PET-OMAD-S (machine-learned potential) run on cubic Ga3AlAu4Mg4 in P-43m, cubic finished: formation enthalpy = -0.40 eV atom⁻¹
r2SCAN run on orthorhombic NH4At in Imm2, orthorhombic, +1% equibiaxial strain in (001) (remark: doubtful: two programs disagree under PBEsol) finished: c = 5.124 angstrom
PBEsol run on CaLiPb in I4/mmm finished: lowest ω_opt(Γ) (< 0 if imaginary) = 40.29 cm-1
optPBE-vdW run on monoclinic Sr3CaBa2F6 in C2/m, monoclinic finished: near-Fermi-level density of states (DOS, window half-width ≈ 0.4 eV) = 0.446 states/eV per atom, mixing energy relative to BaSrF2 and CaSrF2 in the R-3m structure = 4.329 meV/atom
GW (G₀W₀@r2SCAN) run on HP3-SiS2, +1.6% equibiaxial strain in (001) finished: calculated band gap = 4.85 eV
MACE-MPA-0 (machine-learned potential) run on orthorhombic NiIr4 in Immm, orthorhombic finished: G_H = 170.9 GPa, VRH Young's modulus = 444.6 GPa, polycrystalline Poisson's ratio ν (Hill average) = 0.301, polycrystalline longitudinal sound velocity = 5.493 km s⁻¹, isotropic aggregate V_S = 2.933 km s⁻¹, Debye temperature from elastic wave velocities = 406.4 K
HSE06 run on monoclinic GaNb5 in P2/m, monoclinic finished: lowest ω_opt(Γ) (< 0 if imaginary) = 106.6 cm-1
LDA run on orthorhombic Al3Ru in Pmmn, orthorhombic, keeping the AgAl3 lattice finished: near-Fermi-level density of states (DOS, window half-width ≈ 0.2 eV) = 0.623 states/eV per atom
HSE06 run on orthorhombic Rb2H4SeSI2 in Pmm2, orthorhombic finished: calculated band gap = 4.59 eV
PBEsol run on monoclinic PbThRb2SeS3 in Pm, monoclinic, keeping the K2ThPbSeS3 lattice finished: static ε_r = 15.5
r2SCAN run on tetragonal ordered Hf0.75Zr0.25O2 in I-42m, tetragonal finished: volumetric mass density = 9.468 g/cm^3, mean nearest-neighbour distance = 2.052 angstrom, a-axis lattice constant = 5.051 angstrom, c = 10.38 angstrom, average distance between Hf and its 4 nearest neighbours = 2.050 angstrom, average distance between Zr and its 4 nearest neighbours = 2.078 angstrom
PBEsol run on Ag3TiF7 in R3m finished: bulk elastic modulus = 73 GPa